Calculated properties

## Sc4GeTe4 (space group C2/m)
r²SCAN+D4 results
bulk modulus: 50 GPa

## HfCu$_{4}$Be (space group R3m, #160)
r²SCAN results
bulk modulus: 161 GPa